Computed values

We ran r2SCAN+rVV10 on one Sr atom on free-standing monolayer GaS with one S vacancy in the upper face (where it lands from below) and found that its q_Bader(Sr) is 1.57 e, its Hirshfeld spin moment of Sr is 0.00 Bohr magnetons, its total magnetization is 0.0 Bohr magnetons and its r_min(Sr–S) is 2.75 Å.